{"compound": "the reaction Ru(EtCp)(dmpd)* → Ru(CH3C(CH)CHC(CH2)CH3)(EtCp)* + H* on Ru(0001) precovered with 1.3 dmpd per nm²", "system": "1.59 nm² cell, dmpd: 2,4-dimethylpentadienyl", "method": "RPBE//rev-vdW-DF2", "remark": "the reactant is unbound in this method, so this means little", "activation energy from the adsorbed reactant [eV]": 1.77}
{"compound": "amorphous SiO2 with 4.1 OH per nm²", "system": "reaction O-H* + SiH(NMe2)3 → O-SiH(NMe2)2* + HNMe2 (SiH(NMe2)3 = tris(dimethylamino)silane) at a full inhibitor layer of (dimethylamino)trimethylsilane (bound by SiMe3(NMe2) + H* → SiC3H9* + C2H7N; 2.8 per nm²), 1.45 nm² cell, gas at 10 Pa", "method": "transition-state theory on r2SCAN+rVV10", "remark": "not checked against measurements; a higher saddle may lie on the way; an unconfirmed saddle; one patch of a glass that a learned potential made; the slab has a lower form; with estimated vibrations", "Arrhenius activation energy for reaction from the adsorbed state (250 °C) [eV]": 2.20, "log10 of the frequency factor for reaction of the adsorbed molecule in s⁻¹ at 250 °C": 10.9, "lg(k/s⁻¹) for the reaction starting from the adsorbed state, 250 °C": -10.3, "decadic logarithm of the reaction probability per incident molecule at 250 °C": -23.7}
{"compound": "amorphous indium zinc oxide (In:Zn = 5:1 in atomic ratio) with interstitial hydrogen", "system": "174-atom sample no. 7", "method": "DD-PBE0 + transition-state theory with r2SCAN prefactors", "remark": "a learned potential made the glass; the activation energy is too high, to judge by measurements", "log₁₀(D / cm² s⁻¹) in charge state +1 at 100 °C": -16.9, "log₁₀(D / cm² s⁻¹) in charge state +1 at 200 °C": -13.9, "log₁₀(D / cm² s⁻¹) in charge state +1 at 300 °C": -11.9, "log₁₀(D / cm² s⁻¹) in charge state +1 at 400 °C": -10.5}
{"compound": "p(2×2) asymmetric-dimer reconstruction of clean Si(100)", "system": "C atom (bonded to O and S, and to Si of the surface) of intact adsorbed COS, coverage 0.85 per nm²", "method": "r2SCAN ΔSCF on r2SCAN+rVV10 geometries", "remark": "not checked against measurements; partly dissociated, with a bond stretched by over 18%", "initial-state part of the C 1s shift (relative to C bonded to O and S in gaseous COS) [eV]": -0.91}
{"compound": "free pair of neutral helium and palladium atoms", "system": "lowest electronic state found, relative to the separate atoms", "method": "scalar-relativistic PBE0", "remark": "not checked against measurements", "interaction potential at an internuclear distance of 0.3 Å [eV]": 811.6, "interaction potential at an internuclear distance of 0.35 Å [eV]": 562.4, "interaction potential at an internuclear distance of 0.4 Å [eV]": 395.0, "interaction potential at an internuclear distance of 0.45 Å [eV]": 281.8, "interaction potential at an internuclear distance of 0.5 Å [eV]": 204.3, "interaction potential at an internuclear distance of 0.6 Å [eV]": 112.5}
{"compound": "aqueous conversion of [Ca(HPO4)(H2O)7] (dodecahedral, singlet, ligand bound by 1 phosphoryl O, protonated at phosphoryl O) to [Ca(HPO4)(H2O)6] (pentagonal bipyramidal, singlet, ligand bound by 1 phosphoryl O, protonated at phosphoryl O)", "system": "balanced by liquid water; ligand, in any protonation state: phosphate", "method": "PBE0-D3(BJ)/SMD//B3LYP-D4 with no outer waters", "remark": "not checked against measurements", "standard-state Gibbs free energy change (25 °C) [kJ mol⁻¹]": -8.7}
{"compound": "Zn(C2H5)2 adsorbate on the bare Ti(0001) surface", "system": "coverage 0.84 per nm², intact", "method": "r2SCAN+rVV10", "remark": "the slab's magnetism is unchecked; the slab's magnetism is probably much exaggerated; at best metastable, as a reacted form is lower in r2SCAN+rVV10; some Bader basins are ill defined", "q_ads (Bader, net) [e]": -1.01}
{"compound": "free pair of neutral zirconium and palladium atoms", "system": "lowest electronic state found, spin-unrestricted", "method": "scalar-relativistic ωB97M-V", "remark": "unlike r2SCAN's", "net number of unpaired electrons at 0.45 Å": 2, "net number of unpaired electrons at 0.5 Å": 2}
{"compound": "C2H6 over fluorinated rutile TiO2(110) bearing F at 5.2 nm⁻² in terminal and 5.2 nm⁻² in bridging sites", "system": "coverage 0.87 per nm², intact", "method": "r2SCAN+rVV10", "remark": "not checked against measurements; depends on the slab's thickness; the surface is metastable, as it has a lower form", "adsorption energy, negative when adsorption is favourable [eV]": -0.21}
{"compound": "fragmentation pathway [LaCl2I]⁺ → LaClI + [Cl]⁺ (gas phase)", "method": "ωB97M-V//ωB97X-D3(BJ)", "remark": "not checked against measurements", "0 K dissociation energy [eV]": 9.30}
{"compound": "adsorbed CO on unpassivated Ge(100) with a p(2×2) buckled-dimer reconstruction", "system": "coverage 0.78 per nm², intact", "method": "rev-vdW-DF2//r2SCAN+rVV10", "remark": "the same calculation in r2SCAN+rVV10 missed its lab check", "adsorption energy, negative when adsorption is favourable [eV]": -0.65}
{"compound": "amorphous indium-zinc oxide (1:1 In:Zn)", "system": "O atom (neighbours Zn at 2.00 Å (which has 5 O), In at 2.21 Å (6 O), In at 2.24 Å (6 O), Zn at 2.36 Å (6 O); 2.41 Å from the defect) at interstitial H (charge 0; as H on metal; nearest metals Zn at 1.7 Å, In at 2.1 Å, In at 2.4 Å, In at 3.0 Å and In at 3.3 Å)", "method": "LAK on r2SCAN geometries", "remark": "a learned potential made the glass; the structure isn't a minimum in HSE06; this form is never the stable one in HSE06", "¹⁷O a_iso [MHz]": -38.5, "smallest-magnitude principal value of the ¹⁷O hyperfine tensor [MHz]": -13.0, "intermediate-magnitude principal component of the oxygen-17 hyperfine interaction [MHz]": -13.5, "¹⁷O hyperfine tensor eigenvalue of greatest magnitude [MHz]": -88.9}
{"compound": "octahedral-to-trigonal-bipyramidal conversion [ScF3(H2O)3] → [ScF3(H2O)2] in water (both S = 0)", "system": "balanced by liquid water", "method": "PBE0-D3(BJ)/SMD//B3LYP-D4 with no outer waters", "remark": "not checked against measurements", "standard-state Gibbs free energy change (25 °C) [kJ mol⁻¹]": 12.5}
{"compound": "CCHCHCCCHO* + O* -> CCHCHCCCO* + OH* on Ir (211)", "method": "optB88-vdW//rev-vdW-DF2", "remark": "the same calculation in rev-vdW-DF2 missed its lab check", "E_act vs. separately adsorbed reactants [eV]": 1.69}
{"compound": "rock-salt ZrN", "space_group": "Fm-3m", "system": "H migration by the interstitial mechanism, path: the lowest for long-range travel", "method": "DFT-PBEsol", "remark": "not checked against measurements", "migration barrier [eV]": 1.33, "migration volume (positive if pressure raises the barrier) [Å3]": 1.8, "lowest slope of migration energy vs. tensile biaxial strain in the (001) plane among hop orientations [meV/%]": -127, "maximum ∂Em/∂ε_biax over orientations, (001) plane, tensile strain positive [meV/%]": -9, "lowest (signed) strain coefficient of the migration energy among orientations, under uniaxial tension along [100] [meV/%]": -53, "largest (most positive) strain coefficient of the migration energy among orientations, under uniaxial tension along [100] [meV/%]": 46}
{"compound": "bare copper(111)", "system": "bis(ethylcyclopentadienyl)ruthenium adsorbed, 0.88 nm² cell, gas at 10 Pa", "method": "transition-state theory on r2SCAN+rVV10", "log10(equilibrium coverage) of the molecularly adsorbed species at 250 °C, as a fraction of sites and with reactions neglected": -2.4}
{"compound": "clean (100) surface of TiN", "system": "MoCl5 adsorbed on a full inhibitor layer of trimethoxy(phenyl)silane (bound by SiPh(OMe)3 → SiC8H11O2* + CH3O*; 1.1 per nm²), 1.78 nm² cell", "method": "transition-state theory on rev-vdW-DF2//r2SCAN+rVV10", "remark": "not checked against measurements; its electronic state is in doubt; with estimated vibrations", "activation energy of non-dissociative desorption at 400 °C (Arrhenius) [eV]": 6.05, "log10[k_des,mol (s⁻¹)] at 250 °C": -39.0, "log10[k_des,mol (s⁻¹)] at 400 °C": -26.0, "log10[k_des,mol (s⁻¹)] at 550 °C": -17.8}
{"compound": "OH adlayer on the N-terminated ε-TaN(10-11) surface", "system": "1.12 nm² cell", "method": "rev-vdW-DF2", "remark": "the surface itself rearranges; at best metastable in rev-vdW-DF2; a forced packing, past saturation", "WF at 14.3 per nm² [eV]": 4.53, "average QTAIM (Bader) charge per adsorbate at 14.3 nm⁻² [e]": -0.54}
{"compound": "bare W(110)", "system": "tetrakis(ethylmethylamido)hafnium adsorbed on a full inhibitor layer of butanethiol (bound by BuSH → C4H9* + S* + ½ H2; 2.7 per nm²), 1.48 nm² cell, gas at 10 Pa", "method": "transition-state theory on rev-vdW-DF2//r2SCAN+rVV10", "remark": "not checked against measurements; its electronic state is in doubt; with estimated vibrations", "log10(equilibrium coverage) of the molecularly adsorbed species at 250 °C, as a fraction of sites and with reactions neglected": -8.1}
{"compound": "Al", "space_group": "Fm-3m", "system": "randomly placed interstitial N atoms, 2.9 per 100 lattice sites", "method": "DFT-PBEsol", "density of states at the Fermi level [states/(eV atom)]": 0.39}
{"compound": "reduced-density amorphous InGaZnO4 (ρ = 4.75 g cm⁻³)", "system": "Ga atom (bonded to 5 O at 1.84 to 2.08 Å), defect-free, quenched sample 7", "method": "r2SCAN with semicore states", "remark": "such values missed their lab check; a learned potential made the glass", "quadrupole interaction constant C_Q of the ⁷¹Ga nucleus [MHz]": 15.2}
{"compound": "diffusion of the Co self-interstitial in bulk CoAl", "method": "DFT-r2SCAN", "remark": "this method missed its lab check; the host has moments that may be an artifact; not relaxed in its magnetic state", "migration energy [eV]": 0.58}
{"compound": "amorphous In-Ga-Zn oxide (In:Ga:Zn = 2:3:1)", "system": "O atom (bonded to 3 In; 3.03 Å from the defect) at an O vacancy holding two H (charge 0; as two H on metals; the missing O was bonded to 2 In, 1 Ga and 1 Zn; nearest metals In at 1.8 Å, Ga at 2.1 Å, Zn at 2.4 Å, In at 2.4 Å and In at 3.4 Å)", "method": "DFT-r2SCAN", "remark": "not checked against measurements; a learned potential made the glass; with the core hole its sign may differ", "initial-state O 1s binding energy relative to the average for oxygen in the defect-free film [eV]": -0.11, "initial-state O 1s core-level shift (CLS) from the same atom's binding energy in the pristine structure [eV]": 0.28}
{"compound": "amorphous Ga-Zn oxide (Ga:Zn = 1:1)", "system": "O atom (bonded to 1 Ga and 2 Zn; 2.60 Å from the defect) at an O vacancy holding one H (charge -1; as H on metal; the missing O was bonded to 2 Ga and 2 Zn; nearest metals Ga at 1.5 Å, Ga at 1.6 Å, Zn at 1.9 Å, Zn at 2.4 Å and Zn at 2.9 Å)", "method": "LAK on r2SCAN geometries", "remark": "such values missed their lab check; a learned potential made the glass; metals trap two of the electrons, and in HSE06 such forms are almost never as stable as charge +1", "C_Q(¹⁷O) [MHz]": 4.78}
{"compound": "gas-phase dissociative ionization e⁻ + RuMeCl → RuMe + Cl⁺ + 2 e⁻", "method": "ωB97M-V//ωB97X-D3(BJ)", "remark": "not checked against measurements; a ground state's spin is unsure", "thermochemical threshold at 0 K [eV]": 16.64}
{"compound": "ordered Hf0.5Zr0.5O2", "space_group": "Pc", "system": "antimony replacing hafnium, polar orthorhombic phase, Hf and Zr in alternate (001) planes, charge -2, spin 1/2, about C1 symmetry, nucleus: Zr with 7 O at 2.13 to 2.35 Å, with the most spin", "method": "DFT-HSE06", "remark": "not checked against measurements; this charge is never the stable one; a lower, rearranged state exists; the sign means little, as η is near 1", "CQ(⁹¹Zr) [MHz]": -24.6, "quadrupolar asymmetry parameter ηQ": 0.91}
{"compound": "bare β-Si3N4(0001)", "system": "surface Si atom (bonded to 3 N, and to P of the adsorbate; 0.1 Å below the adsorbate-free surface's top heavy atom) beside reacted PH3 (split into PH2 (on Si) and H (on N)), coverage 0.67 per nm²", "method": "r2SCAN+rVV10", "remark": "the surface is metastable, as it has a lower form; other products may be lower", "shortest Si-N bond distance [angstrom]": 1.64, "longest Si–N bond [angstrom]": 1.84, "interatomic distance of the Si-P bond (substrate to adsorbate) [angstrom]": 2.27}
{"compound": "an O vacancy with added F near the interface of amorphous HfO2 on amorphous In2O3", "system": "0.0 Å into the amorphous HfO2 from interface 1", "method": "HISS", "remark": "one site in one model; shallow levels aren't counted", "stable charge state q for any EF in the a-In2O3 gap [e]": 1}
{"compound": "PbS", "space_group": "Fm-3m", "system": "coherent twin boundary through the cations on (111), repeated every 31 Å", "method": "HSE06 on r2SCAN geometries", "remark": "not checked against measurements; a shift away from the gap comes only from the repetition", "calculated bandgap narrowing [eV]": -0.021, "VBM shift relative to the perfect crystal [eV]": -0.048, "CBM shift relative to the perfect crystal [eV]": -0.027}
{"compound": "amorphous In-Ga oxide (In:Ga = 2:1)", "system": "O atom (bonded to 3 In and 1 Ga; 3.25 Å from the defect) at interstitial H (charge -1; as H on metal; nearest metals In at 1.8 Å, In at 2.2 Å, Ga at 2.3 Å, In at 2.6 Å and Ga at 3.5 Å)", "method": "DFT-r2SCAN", "remark": "not checked against measurements; a learned potential made the glass; usually not the lowest form at this charge; without the cell's charged background, about 0.2 eV higher per unit of positive charge; with the core hole its sign may differ", "initial-state O 1s binding energy relative to the average for oxygen in the defect-free film [eV]": -0.06, "initial-state O 1s core-level shift (CLS) from the same atom's binding energy in the pristine structure [eV]": 0.03}
{"compound": "the reaction CH3C(CH)N* → CH3CCH* + N* on Co/Si-terminated CoSi(100)", "method": "rev-vdW-DF2", "TS C···N distance (bond cleavage) [angstrom]": 2.17, "TS imaginary mode frequency with a frozen slab (absolute value) [cm-1]": 263, "q_ads(TS), net Bader charge [e]": -2.33, "zero-point energy correction to the forward activation energy [eV]": -0.11}
{"compound": "amorphous indium gallium zinc oxide with an atomic ratio of In:Ga:Zn = 1:1:2", "system": "O atom (neighbours Ga at 1.87 Å (which has 4 O), Zn at 1.91 Å (5 O), In at 2.13 Å (4 O), Zn at 2.16 Å (3 O); 2.5 Å from the defect) at interstitial H (charge -1; as H on metal; nearest metals Zn at 1.7 Å, Zn at 1.9 Å, In at 2.2 Å, Zn at 2.7 Å and Ga at 3.5 Å)", "method": "LAK ΔSCF on r2SCAN geometries", "remark": "not checked against measurements; a learned potential made the glass; usually not the lowest form at this charge; without the cell's charged background, about 0.2 eV higher per unit of positive charge", "oxygen 1s core-level binding energy minus its mean value in the film without defects [eV]": 0.20}